DFT results

Q: What does r2SCAN meta-GGA give for tetragonal Ca2Cu3Ga5 [P-4m2]?
A: The enthalpy of formation is -0.33 eV atom⁻¹.

Task: estimate the HSE06 hybrid DFT result for triclinic SrCaLaSbO6 [P-1].
Answer: calculated Eg (direct) 5.70 eV, calculated SOC-corrected band gap 5.35 eV and calculated lowest direct bandgap including spin-orbit interaction 5.70 eV